First-principles data

Crystal & Case & Theory & Remark & Result \\
\hline
bare monoclinic HfO2(-111) & one impact of a neutral 50 eV Kr atom, incident along the normal, on a line that passes 0.80 Å from O 1.2 Å below the top and 1.59 Å from Hf 1.2 Å below the top, slab at 0 K, at the moment of the greatest force on the projectile & r2SCAN+rVV10 on r2SCAN geometries & not checked against measurements; one trajectory, not a mean & potential energy U, with U = 0 for the slab at rest and the projectile infinitely far away 19.19 eV \\
Ru(0001) surface with a 1/4 ML p(2×2) oxygen adlayer in hcp hollow sites & Cl atom (bonded to Ge; one of 3 alike) of intact adsorbed GeCl4, surface coverage 0.99 nm⁻² & r2SCAN on r2SCAN+rVV10 geometries & at best metastable, as a reacted form is lower & ground-state Bader charge of Cl -0.47 e; atoms-in-molecules (AIM) charge on Cl with the core vacancy present and its charge counted 0.06 e; change in adsorbate Bader electron population from the ground state to the core-hole state (overestimates electron transfer) 0.83; full span of initial-state Cl 2p3/2 XPS shifts within the set of like atoms (highest − lowest) 0.12 eV \\